formula  space group  case  theory  remark  Zr-O bond length (most elongated bond of this type) under a tensile strain of 20% [Å]  Zr-O bond length (most elongated bond of this type) under a tensile strain of 22.5% [Å]  Zr-O bond length (most elongated bond of this type) under a tensile strain of 25% [Å]  Zr-O bond length (most elongated bond of this type) under a tensile strain of 27.5% [Å]  Zr-O bond length (most elongated bond of this type) under a tensile strain of 30% [Å]  Zr-O bond length (most elongated bond of this type) under a tensile strain of 32.5% [Å]
ZrO2  P42/nmc  tetragonal structure, in tension along [110], other stresses relaxed  DFT-r2SCAN  past the first instability in r2SCAN  2.677  2.721  2.773  2.822  2.877  2.929